{"compound": "MgNiAu2", "space_group": "P4/mmm", "method": "DFT-r2SCAN", "shear modulus [GPa]": 48.7, "Young's modulus [GPa]": 131, "Poisson ratio": 0.34, "density [g/cm³]": 13, "hydrostatic bulk modulus [GPa]": 137, "universal anisotropy index": 1.3}
{"compound": "TmFeO3", "space_group": "P63cm", "method": "r2SCAN+U", "remark": "4f levels left out; 4f moments left out", "gap slope with pressure [meV/GPa]": -0.8, "calculated gap slope with log volume [eV]": 0.15, "calculated least direct gap slope with log volume [eV]": 0.33, "log moment slope with log volume": 0.09, "hydrostatic bulk modulus [GPa]": 180}
{"compound": "NiMn2(PO4)3", "space_group": "C2", "method": "DFT-HSE06", "sizes of the largest moments within atomic spheres (Mn) [μB]": 3.27, "sizes of the largest moments within atomic spheres (Ni) [μB]": 1.76}
{"compound": "MnK2Br4", "space_group": "P21/m", "method": "r2SCAN+U+rVV10", "energy above hull [meV/atom]": 34, "density [g/cm³]": 3.24}
{"compound": "Sn2NiSc", "space_group": "Cmcm", "method": "DFT-r2SCAN", "interband ε2 (3 eV)": 17, "interband ε2 (5 eV)": 11}
{"compound": "Hf4InN2S", "space_group": "P-6m2", "method": "DFT-r2SCAN", "nearest neighbours (Hf–N) [Å]": 2.23, "nearest neighbours (Hf–S) [Å]": 2.61, "nearest neighbours (In–Hf) [Å]": 3.07}
{"compound": "NbLi2S3", "space_group": "P-1", "method": "DFT-r2SCAN", "nearest neighbours (Nb–S) [Å]": 2.41, "nearest neighbours (Li–S) [Å]": 2.56}
{"compound": "Pd2BaAsP", "space_group": "I4/mmm", "method": "DFT-r2SCAN", "remark": "metallic, and in good metals electrons carry most of the heat", "bulk over shear modulus": 1.80, "longitudinal sound speed [km/s]": 4.15, "transverse sound speed [km/s]": 2.35, "mean sound speed [km/s]": 2.61, "Debye temperature [K]": 284, "minimum lattice thermal conductivity [W/(m K)]": 0.66}
{"compound": "Mg2Cu6As5", "space_group": "I4/mmm", "method": "DFT-r2SCAN", "wavelength (dip in reflectance) [nm]": 410, "reflectance (dip in reflectance) [%]": 41}
{"compound": "TiRhPdAl", "space_group": "I-4m2", "method": "DFT-r2SCAN", "volume [Å³ per atom]": 14}
{"compound": "Mg2HfRh3", "space_group": "P4/mmm", "method": "DFT-r2SCAN", "volume [Å³ per atom]": 16}
{"compound": "Cs3CaNp2O9", "space_group": "P3m1", "method": "r2SCAN+U", "volume [Å³ per atom]": 17}
{"compound": "Sn2Zn2Mg2La", "space_group": "R-3m", "method": "DFT-r2SCAN", "reflectance (450 nm) [%]": 64, "reflectance (550 nm) [%]": 59, "reflectance (633 nm) [%]": 56, "reflectance (650 nm) [%]": 56}
{"compound": "InAgTeS", "space_group": "Cc", "method": "r2SCAN+rVV10", "bulk over shear modulus": 3.60, "longitudinal sound speed [km/s]": 3.51, "transverse sound speed [km/s]": 1.58, "mean sound speed [km/s]": 1.79, "Debye temperature [K]": 174, "minimum lattice thermal conductivity [W/(m K)]": 0.40}
{"compound": "ZnNi3Ca4", "space_group": "Pmm2", "method": "DFT-r2SCAN", "elastic constant (C44) [GPa]": 28.6, "elastic constant (C55) [GPa]": 22.0, "elastic constant (C66) [GPa]": 22.8}
{"compound": "Sn3Rh4LaSr2", "space_group": "P-4m2", "method": "DFT-r2SCAN", "mean interband ε2 from 800 to 2500 nm": 30}